Calculated properties

Task: estimate the HSE06 on r2SCAN geometries result for an O atom (bonded to 1 Ga and 3 Zn; 2.79 Å from the defect) at interstitial H (charge -1; as H on metal; nearest metals Zn at 1.7 Å, Ga at 1.7 Å, Zn at 3.1 Å, Ga at 3.2 Å and Zn at 3.2 Å) in amorphous Ga-Zn-O with Ga:Zn = 5:1 (remark: such values missed their lab check; a learned potential made the glass; usually not the lowest form at this charge; includes a lasting rearrangement of the glass).
Answer: C_Q(¹⁷O) 4.13 MHz

Task: estimate the LAK on r2SCAN geometries result for an O atom (bonded to 2 In and 1 Zn at 1.97 to 2.06 Å) in amorphous InGaZnO4 of low density (5.24 g/cm³) (defect-free, quenched sample 2) (remark: such values missed their lab check; a learned potential made the glass).
Answer: C_Q(¹⁷O) 4.43 MHz

Task: estimate the HSE06 on r2SCAN geometries result for an O atom (bonded to 3 Ga; 3.71 Å from the defect) at an O vacancy (charge 0; the missing O was bonded to 3 Ga; nearest metals Ga at 1.5 Å, Ga at 1.6 Å, Ga at 2.2 Å, Ga at 3.5 Å and Ga at 3.9 Å) in amorphous In-Ga oxide (In:Ga = 1:5) (remark: such values missed their lab check; a learned potential made the glass).
Answer: C_Q(¹⁷O) 5.07 MHz

Task: estimate the r²SCAN result for an O atom (bonded to 3 Ga; 2.82 Å from the defect) at an O vacancy holding one H (charge -1; as H on metal; the missing O was bonded to 3 Ga; nearest metals Ga at 1.6 Å, Ga at 1.8 Å, Ga at 2.1 Å, Ga at 3.4 Å and Ga at 3.6 Å) in amorphous In-Ga-Zn-O (In:Ga:Zn = 1:3:2) (remark: such values missed their lab check; a learned potential made the glass; metals trap two of the electrons, and in HSE06 such forms are almost never as stable as charge +1; the sign means little, as η is near 1).
Answer: C_Q(¹⁷O) -4.20 MHz and electric field gradient asymmetry parameter 0.97